Simulation summary

crystal & symmetry & theory & result \\
\hline
ScGa & I4₁/amd, No. 141 & DFT (r2SCAN) & distance between nearest gallium atoms 2.56 Å; closest Sc–Ga contact distance 2.86 Å \\
Ti2Mo4Sn3C3 & C2/c & DFT (r2SCAN) & closest Mo–C contact distance 2.12 Å; closest Ti–C contact distance 2.14 Å; closest Mo–Sn contact distance 2.92 Å \\
Cs₂Ni₃PdF₁₂ & R3̄m, No. 166 & r2SCAN+U & closest Pd–F contact distance 1.93 Å; closest Ni–F contact distance 1.96 Å; closest Cs–F contact distance 3.03 Å \\
RuPdPt₂ & R3̄m, No. 166 & DFT (r2SCAN) & closest Ru–Pt contact distance 2.69 Å; distance between nearest palladium atoms 2.76 Å \\
Ta₃RuN & Cmcm, No. 63 & DFT (r2SCAN) & closest Ta–N contact distance 2.16 Å; closest Ta–Ru contact distance 2.67 Å \\
Pd4Cu3Al & I4/mmm & DFT (r2SCAN) & closest Pd–Al contact distance 2.58 Å; closest Pd–Cu contact distance 2.58 Å \\
manganese(II) nitride & R3̄c, No. 167 & DFT (r2SCAN) & closest Mn–N contact distance 2.01 Å \\
La₆SbSe₅ & C2/m, No. 12 & r2SCAN+rVV10 & closest La–Se contact distance 3.01 Å; closest La–Sb contact distance 3.15 Å \\
Fe₂MnAl & P4/mmm, No. 123 & DFT (r2SCAN) & closest Fe–Al contact distance 2.59 Å; distance between nearest manganese atoms 2.64 Å \\
PrNi₄Cd & F4̄3m, No. 216 & DFT (r2SCAN) & distance between nearest nickel atoms 2.47 Å; closest Ni–Cd contact distance 2.94 Å; closest Pr–Ni contact distance 2.94 Å \\
C6H7Cl2N & P21/c & r2SCAN+rVV10 & closest H–N contact distance 1.06 Å; closest C–H contact distance 1.08 Å; closest C–N contact distance 1.34 Å; closest C–Cl contact distance 1.81 Å; closest H–Cl contact distance 1.92 Å \\
La2B2C3 & C2/m & DFT (r2SCAN) & closest B–C contact distance 1.42 Å; closest La–C contact distance 2.54 Å \\
Cs₃RbHg₂Sn₂ & Pm, No. 6 & DFT (r2SCAN) & closest Hg–Sn contact distance 2.77 Å; closest Rb–Hg contact distance 3.90 Å; closest Cs–Hg contact distance 3.94 Å; closest Cs–Rb contact distance 3.96 Å \\
LaRuGa & C2/m, No. 12 & DFT (r2SCAN) & closest La–Ru contact distance 2.52 Å; closest Ru–Ga contact distance 2.55 Å \\
Co₂RhPt₃ & Cmmm, No. 65 & DFT (r2SCAN) & closest Co–Pt contact distance 2.64 Å; closest Co–Rh contact distance 2.67 Å \\
lithium barium orthosilicate & P6₃cm, No. 185 & DFT (r2SCAN) & closest Si–O contact distance 1.63 Å; closest Li–O contact distance 1.87 Å; closest Ba–O contact distance 2.63 Å \\
V₅Zn₂Ga₂ & C2/m, No. 12 & DFT (r2SCAN) & distance between nearest vanadium atoms 2.53 Å; closest V–Ga contact distance 2.55 Å; closest Zn–Ga contact distance 2.60 Å; closest V–Zn contact distance 2.62 Å \\
La₂Pd₄In₃ & Cmce, No. 64 & DFT (r2SCAN) & closest Pd–In contact distance 2.72 Å; closest La–Pd contact distance 2.93 Å \\
Ba₂Pd₃AuGe₄ & P4̄m2, No. 115 & DFT (r2SCAN) & closest Pd–Ge contact distance 2.59 Å; closest Au–Ge contact distance 2.62 Å; closest Ba–Ge contact distance 3.42 Å \\
La₂MgNi₃Sb₄ & P4̄m2, No. 115 & DFT (r2SCAN) & closest Ni–Sb contact distance 2.54 Å; closest Mg–Sb contact distance 2.74 Å; closest La–Sb contact distance 3.40 Å \\
Ba₂Zn₆In & P3̄m1, No. 164 & DFT (r2SCAN) & distance between nearest zinc atoms 2.61 Å; closest Zn–In contact distance 2.98 Å; closest Ba–Zn contact distance 3.35 Å \\
CsGdNb6Cl18 & R3 & r2SCAN+rVV10 & closest Nb–Cl contact distance 2.45 Å; closest Gd–Cl contact distance 2.66 Å; closest Cs–Cl contact distance 3.52 Å \\
MgZn2-type ZrRe₂ & - & DFT (r2SCAN) & distance between nearest rhenium atoms 2.56 Å; closest Zr–Re contact distance 3.08 Å \\
YSc₅Pt₆ & Cmmm, No. 65 & DFT (r2SCAN) & closest Sc–Pt contact distance 2.80 Å; closest Y–Pt contact distance 2.94 Å \\
NaNi₂IO₆ & R3, No. 146 & r2SCAN+U & closest I–O contact distance 1.89 Å; closest Ni–O contact distance 2.01 Å; closest Na–O contact distance 2.20 Å \\
MgZrAu₄ & Cmmm, No. 65 & DFT (r2SCAN) & distance between nearest gold atoms 2.86 Å; closest Mg–Au contact distance 2.87 Å; closest Zr–Au contact distance 2.87 Å \\
C₁₃H₆F₅N & P1̄, No. 2 & r2SCAN+rVV10 & closest C–H contact distance 1.08 Å; closest C–F contact distance 1.32 Å; closest C–N contact distance 1.34 Å; distance between nearest carbon atoms 1.35 Å \\
Ti₆WAl₃ & P2₁/m, No. 11 & DFT (r2SCAN) & closest Ti–W contact distance 2.65 Å; closest Ti–Al contact distance 2.70 Å; distance between nearest titanium atoms 2.80 Å \\
Ca₂MnO₃ & P3̄m1, No. 164 & r2SCAN+U & closest Mn–O contact distance 2.28 Å; closest Ca–O contact distance 2.36 Å \\
Hf₃N₂ & R3̄c, No. 167 & DFT (r2SCAN) & closest Hf–N contact distance 2.24 Å \\
ordered Zr₂Ga₂.₅Al₀.₅ & P4/m, No. 83 & DFT (r2SCAN) & distance between nearest gallium atoms 2.72 Å; closest Zr–Ga contact distance 2.74 Å; closest Ga–Al contact distance 2.86 Å \\
CeCo₉Ge₄ & I4/mcm, No. 140 & DFT (r2SCAN) & distance between nearest cobalt atoms 2.31 Å; closest Co–Ge contact distance 2.36 Å; closest Ce–Ge contact distance 3.24 Å \\